| Crystal | Case | Functional | Remark | Result |
|---|---|---|---|---|
| gas-phase reaction Sn(OMe)4 + HF → SnF(OMe)3 + MeOH | - | PBE0-D3(BJ) | not checked against measurements | reaction enthalpy at 298 K -32.6 kJ/mol; reaction entropy at 298 K and 1 bar 24 J/(mol K) |
| gaseous YCl3(NH3) | name: amminetrichloroyttrium | binary-encounter-Bethe (BEB) theory on Hartree-Fock orbitals with an ωB97M-V threshold | not checked against measurements; Hartree-Fock's electronic state may differ from DFT's | total electron-impact ionization cross section at 100 eV 15.5 Å²; total electron-impact ionization cross section at 200 eV 12.1 Å²; total electron-impact ionization cross section at 500 eV 7.01 Å²; total electron-impact ionization cross section at 1000 eV 4.22 Å² |